Calculated properties

With HSE06 ΔSCF on r²SCAN geometries, we obtain for an O atom (neighbours Zn at 1.87 Å (which has 4 O), In at 2.03 Å (4 O), In at 2.08 Å (5 O)) in amorphous InGaZnO4 of low density (5.53 g/cm³) (defect-free, quenched sample 6) (remark: not checked against measurements; a learned potential made the glass) a ΔE_B(O 1s) with respect to the pristine-film O average of -0.01 eV.
Calculations on an In atom (bonded to 6 O at 2.11 to 2.24 Å) in amorphous multicomponent oxide with In, Ga and Zn cations in a mole ratio of 3:1:1 (non-defective cell, melt-quench realization 1) with r²SCAN with semicore states (remark: such values missed their lab check, which had only other elements; a learned potential made the glass) yield a ¹¹⁵In NQCC (C_Q) of 131 MHz.
With rev-vdW-DF2//r²SCAN+rVV10, we obtain for the reaction In* + 3 F* + 3 H(Me2amd)(g) → In vacancy + In(Me2amd)3(g) + 3 HF(g) (Me2amd = N,N'-dimethylacetamidinate) at a top In atom (originally bonded to 6 F) on InF3(01-12) (lateral cell area of 1.17 nm²) (remark: r2SCAN+rVV10 missed its lab check on which materials etch) an overall reaction energy per atom removed of 3.82 eV.
With binary-encounter-Bethe (BEB) theory on Hartree-Fock orbitals with an ωB97M-V threshold, we obtain for gaseous W(OH)3 (name: trihydroxotungsten) (remark: not checked against measurements; Hartree-Fock's electronic state may differ from DFT's; a ground state's spin is unsure) a σ_max (total electron-impact ionization) of 10.5 Å² and an electron energy at the ionization cross section maximum of 86 eV.
With DFT (r2SCAN), we obtain for an O atom (bonded to 3 In and 1 Ga; to 2 In and 1 Ga without the defect; 3.93 Å from the defect) at interstitial H (charge +1; as a hydroxyl; nearest metals In at 2.5 Å, In at 2.6 Å, In at 2.8 Å, In at 2.9 Å and In at 2.9 Å) in amorphous multicomponent oxide with In, Ga and Zn cations in a mole ratio of 10:1:1 (remark: not checked against measurements; a learned potential made the glass; the structure isn't a minimum in HSE06; includes a lasting rearrangement of the glass; without the cell's charged background, about 0.2 eV higher per unit of positive charge; with the core hole its sign may differ) an initial-state O 1s binding energy relative to the average for oxygen in the defect-free film of 0.50 eV and an O 1s binding energy shift in the initial-state approximation, relative to the same atom without the defect of 0.52 eV.
Calculations on the breakup of the free negative ion CFBrI2⁻ into CFBrI⁻ and I fragments with ωB97M-V//ωB97X-D3(BJ) (remark: not checked against measurements) yield a fragmentation energy at 0 K of 1.14 eV.
With B2GP-PLYP-D3(BJ)//ωB97X-D3(BJ), we obtain for electron-impact polar dissociation of SH gas to H⁻ + S⁺ (remark: not checked against measurements) a 0 K thermochemical threshold energy of 13.28 eV.
Calculations on gaseous InMe(NMe2) (name: (dimethylamido)(methyl)indium) with CCSD(T)//ωB97X-D3(BJ) (remark: not checked against measurements) yield a first vertical ionization energy of 7.19 eV, an adiabatic ionization energy of 6.13 eV, a vertical electron affinity (VEA) of 1.20 eV, an adiabatic electron affinity EA_ad of 1.66 eV and an anion vertical electron detachment energy (VEDE) of 1.90 eV.
Calculations on near-interfacial H_i defect in an a-Al2O3/a-In3GaZn2O8 stack (0.2 Å from interface 2 in a-Al2O3, bonded to 1 O for q = +1 and to 1 Ga for q = -1) with hybrid DFT (HSE06) (remark: one site in one model; a metastable level; the H stays a proton, with its electrons on the stack's own atoms; this method missed its lab check; includes rebonding) yield an energy of the vertical -1 → 0 charge transition level measured from the valence band edge of amorphous In3GaZn2O8 of 0.05 eV, a reorganisation energy released in charge state 0 after vertical charge transition from -1 of 2.22 eV and a mass-weighted displacement ΔQ between charge states 0 and -1 of 4.2 amu^½ Å.
With TASK on r²SCAN geometries, we obtain for beta-Ga2O3 (C2/m) containing 3.2×10²¹ silicon atoms per cubic centimeter in place of 8.33% of its gallium atoms (ordered neutral dopants, site CN = 4 (O neighbors), undoped-host lattice (r2SCAN), w/o SOC) (remark: not checked against measurements) a Fermi level relative to the conduction band minimum in the rigid-band model of the undoped host with the same number of electrons of 1.813 eV and a DOS(E_F) of the pristine host under equivalent rigid-band electron doping of 3.6e+21 per eV per cm³.
Calculations on hexagonal Si2V (P6222) (exactly stoichiometric) with r²SCAN + transition-state theory with r²SCAN vibrations (remark: this method missed its lab check on diffusion in compounds; leaves out a mechanism that could be faster; a lower path may exist; uses lower magnetic states in which it wasn't relaxed) yield an activation energy for net-transport (non-tracer) diffusion of whole formula units along the c axis at 300 °C of 6.87 eV, a log10 of the mass-transport (not tracer) diffusion coefficient of whole formula units in cm²/s at 100 °C along the c axis of -90.6, a log10 of the mass-transport (not tracer) diffusion coefficient of whole formula units in cm²/s at 300 °C along the c axis of -58.2, a log10 of the mass-transport (not tracer) diffusion coefficient of whole formula units in cm²/s at 400 °C along the c axis of -49.3, a pre-exponential factor of the net-transport (non-tracer) diffusion coefficient of whole formula units along the c axis of 100 cm²/s and a ΔV* of the net-transport diffusivity of whole formula units (not tracer), along c of 1.28 atomic volumes.
Calculations on the O atom (of those within 4 Å) whose 1s level changes most at an O vacancy (charge +2) in In-Ga-O in the amorphous phase (In:Ga at. ratio 1:5) with r²SCAN ΔSCF (remark: not checked against measurements; a learned potential made the glass; some sites aren't minima in HSE06; some sites include a lasting rearrangement of the glass) yield a site-to-site variation (1σ) in the O 1s core-level shift across 8 sites of 0.70 eV.
With DFT (r2SCAN), we obtain for a Ga atom (bonded to 4 O; 3.98 Å from the defect) at an O vacancy (charge +2; the missing O was bonded to 1 In, 1 Ga and 1 Zn; nearest metals In at 2.3 Å, Zn at 2.5 Å, Ga at 2.7 Å, In at 3.4 Å and In at 3.5 Å) in amorphous In-Ga-Zn oxide (In:Ga:Zn = 1:1:4) (remark: not checked against measurements; a learned potential made the glass; without the cell's charged background, about 0.2 eV higher per unit of positive charge; with the core hole its sign may differ) an initial-state Ga 1s binding energy relative to the average for gallium in the defect-free film of 0.42 eV and a Ga 1s binding energy shift in the initial-state approximation, relative to the same atom without the defect of 0.00 eV.
With ωB97M-V//r²SCAN+rVV10 with a CCSD(T) cluster correction, we obtain for the reaction C2H2(g) → C2H2* (addition to dangling bonds; one C atom bonds to the bare site) at a bare Si atom on otherwise H-covered 4H-SiC(11-20) (a neighbouring C bears H, 1.07 nm² cell) (remark: r2SCAN+rVV10 missed its lab check on barriers; the saddle covers only part of the step; the saddle may be that of another motion) a ΔE‡ (from the start of the path) of 0.15 eV and a relative energy of the transition state (zero = separated reactants) of -0.06 eV.
With transition-state theory on r²SCAN+rVV10, we obtain for tetrakis(dimethylamido)hafnium adsorbed on a full inhibitor layer of butyl(dimethylamino)dimethylsilane (bound by SiMe2(nBu)(NMe2) → SiC8H20N* + ½ H2; 1.3 per nm²), less one molecule per cell, on clean Cu(111) (supercell area 1.48 nm², p_gas = 10 Pa) (remark: not checked against measurements; with estimated vibrations) a lg θ_eq for molecular adsorption at 250 °C, with no reactions considered of -4.9.
Calculations on cleavage of hydrogen from surface-bound SiH2N(CH3)2, with SiHN(CH3)2 and H both staying adsorbed, on TaSi2(10-12) terminated by silicon with RPBE//rev-vdW-DF2 (remark: not checked against measurements) yield a reaction energy with each species adsorbed separately of 0.09 eV.
With DFT (r2SCAN), we obtain for an O vacancy near the interface of amorphous SiO2 on amorphous InGaZnO4 (0.1 Å into the amorphous SiO2 from interface 2, at a site bonded to 2 In + 1 Si) (remark: one site in one model; shallow levels aren't counted; a nearby site is lower; a lower state of another sort isn't counted) an energetically favored charge state with the Fermi level at the top of the valence band of amorphous InGaZnO4 of 2 e and a stable charge state at the CBM of amorphous InGaZnO4 of 0.00 e.
With transition-state theory with Eckart tunneling on ωB97M-V//ωB97X-D3(BJ), we obtain for the ligand redistribution TiBr4(g) + Al(CH3)3(g) → Ti(CH3)Br3(g) + Al(CH3)2Br(g) (remark: not checked against measurements; overstated, as the saddle lies below the reactants) a decadic logarithm of the fraction of reactive collisions in the infinite-pressure limit at 100 °C of -4.7, a decadic logarithm of the fraction of reactive collisions in the infinite-pressure limit at 200 °C of -4.9, a decadic logarithm of the fraction of reactive collisions in the infinite-pressure limit at 300 °C of -4.9 and a decadic logarithm of the fraction of reactive collisions in the infinite-pressure limit at 400 °C of -4.9.
Calculations on dissociative electron attachment to gas-phase SiF2(OH)2 producing SiF2(OH)⁻ and OH with PBE0-D3(BJ)//ωB97X-D3(BJ) (remark: not checked against measurements) yield a 0 K thermochemical threshold energy of 3.77 eV.
With r²SCAN+rVV10, we obtain for the reaction C (second layer) + Ge (top layer) → C (top layer) + Ge (second layer) (direct exchange between the top two layers; the two bonded atoms swap places directly, with no adatom or vacancy to help) on Ge(001)-(2×1)-H surface (2.56 nm² slab cell) (remark: not checked against measurements) an energy of reaction of -0.92 eV.
Calculations on the Rb + Pb system (two neutral atoms in free space) (lowest-energy electronic solution found, head-on encounter, energy as E_CM) with scalar-relativistic CCSD(T) (remark: not checked against measurements; lacks spin-orbit coupling, which matters here) yield a distance of closest approach at 1 eV of 2.489 Å, a distance of closest approach at 3 eV of 2.272 Å, a distance of closest approach at 10 eV of 1.923 Å, a distance of closest approach at 30 eV of 1.598 Å and a distance of closest approach at 100 eV of 1.258 Å.
Calculations on (benzene)(1,3-cyclohexadiene)ruthenium adsorbed on amorphous Al2O3 surface with an OH density of 7.2 nm⁻² (lateral cell area: 1.11 nm²) with transition-state theory on ωB97M-V//r²SCAN+rVV10 (remark: not checked against measurements; includes a surface proton's move; one patch of a glass that a learned potential made; the slab has a lower form) yield an Arrhenius desorption activation energy of the intact molecule at 250 °C of 0.96 eV, a log10 of the rate coefficient for molecular desorption in s⁻¹ at 150 °C of 6.1, a log10 of the rate coefficient for molecular desorption in s⁻¹ at 250 °C of 8.3, a log10 of the rate coefficient for molecular desorption in s⁻¹ at 350 °C of 9.8 and a log10 of the rate coefficient for molecular desorption in s⁻¹ at 450 °C of 10.8.
Calculations on EtSH adsorbed on α-cristobalite SiO2(101) with 4.9 F per nm² (associative (non-dissociative) adsorption at 0.61 nm⁻²) with CCSD(T)-corrected RPA+rSE//r²SCAN+rVV10 (remark: not checked against measurements) yield a ΔE_ads (negative means binding) of -0.31 eV.
With RPBE//rev-vdW-DF2, we obtain for CF3* dissociation to CF2* + F* at the (111) surface of iridium an energy barrier for the surface reaction from the adsorbed initial state of 0.42 eV.
Calculations on the conversion of Al(N(CH3)2)Br(ad) to AlBr(ad) + N(CH3)2(ad) on the mixed Al/Sc termination of Al3Sc(111) with harmonic transition-state theory on optB88-vdW//rev-vdW-DF2 (remark: the same calculation in rev-vdW-DF2 missed its lab check on barriers; no saddle was found on the path) yield a log₁₀ of the forward rate constant k_f (s⁻¹) at 200 °C of 7.3, a log₁₀ of the forward rate constant k_f (s⁻¹) at 300 °C of 8.6, a log₁₀ of the forward rate constant k_f (s⁻¹) at 400 °C of 9.6 and a log10 k_b (s⁻¹ per site, unit coverages) at 300 °C of 11.9.
Calculations on an O atom (bonded to 1 In and 2 Ga; 3.42 Å from the defect) at interstitial H (charge +1; as a hydroxyl; nearest metals In at 2.7 Å, In at 2.8 Å, In at 2.8 Å, Ga at 3.0 Å and In at 3.2 Å) in In-Ga-O in the amorphous phase (In:Ga at. ratio 3:1) with HSE06 on r²SCAN geometries (remark: such values missed their lab check; a learned potential made the glass; includes a lasting rearrangement of the glass) yield a C_Q(¹⁷O) of 4.89 MHz.
Calculations on gas-phase negative ion formation via e⁻ + SnI3 → SnI2⁻ + I with CCSD(T)//ωB97X-D3(BJ) (remark: not checked against measurements) yield a 0 K thermochemical threshold energy of -0.96 eV.
Calculations on the reaction of HO2⁻ with SiF2-Si in aqueous solution (Si-Si bond oxidation, (100)-like edge of a Si10 cage cluster capped with H) (with 3 extra water molecules treated explicitly, 1 mol L⁻¹ etchant, oxidation via a multistep mechanism) with ωB97M-V/SMD//B3LYP-D4 (remark: this method missed its lab check; rough, as its top isn't a saddle) yield a Gibbs energy of activation at 25 °C taken as the largest increase from the reactants or any preceding minimum of 25.8 kJ/mol, a log10 of the per-bond transition state theory rate in s⁻¹ at 25 °C in 1 M etchant of 8.3 and a log10 of the dilute-limit bimolecular TST rate constant per bond in M⁻¹ s⁻¹ at 25 °C of 8.3.
With harmonic transition-state theory on r²SCAN+rVV10//rev-vdW-DF2, we obtain for dissociation of H from adsorbed SiHOC(CH3)(CHC(CH3)(O)), leaving SiOC(CH3)(CHC(CH3)(O))* with H* also adsorbed, on the Si-terminated (111) facet of NiSi2 (remark: the same calculation in rev-vdW-DF2 missed its lab check on barriers) a log₁₀ of the forward rate constant k_f (s⁻¹) at 200 °C of 5.2, a log₁₀ of the forward rate constant k_f (s⁻¹) at 300 °C of 6.7, a log₁₀ of the forward rate constant k_f (s⁻¹) at 400 °C of 7.7 and a log10 k_b (s⁻¹ per site, unit coverages) at 300 °C of 8.1.
Calculations on a surface Mo atom (bonded to O and 10 Mo, and to O of the adsorbate; 1.1 Å below the adsorbate-free surface's top heavy atom) beside intact adsorbed MeOH on Mo(110) surface with a 1/2 ML (2×1) oxygen overlayer in threefold sites (areal coverage of 0.89 per square nanometer) with r²SCAN ΔSCF on r²SCAN+rVV10 geometries yield a Mo 3d5/2 core-level binding energy relative to E_F (calibrated against one experimental peak) of 228.19 eV, a Mo 3d5/2 BE shift from the substrate signal of 0.30 eV, an initial-state term of ΔE_B(Mo 3d5/2) relative to the substrate line of 0.44 eV and a final-state term of ΔE_B(Mo 3d5/2) relative to the substrate peak of -0.14 eV.
Calculations on the reaction [Pd(H2O)4]²⁺ + C6H5N3 ⇌ [Pd(C6H5N3)(H2O)3]²⁺ + H2O in aqueous solution (ligand, in any protonation state: benzotriazole) with LC-ωPBE-D3(BJ)/SMD//B3LYP-D4 with no outer waters (remark: the same calculation in ωB97M-V/SMD missed its lab check; the method's mean absolute error on like measurements is 8.8 log units) yield a log10 K_assoc at T = 25 °C of 10.1.
Calculations on the gas-phase dissociative electron attachment e⁻ + W(CO)4(NCMe) → W(CO)3(NCMe)⁻ + CO (NCMe: acetonitrile) with ωB97M-V//ωB97X-D3(BJ) (remark: not checked against measurements) yield a 0 K thermochemical threshold energy of 0.20 eV.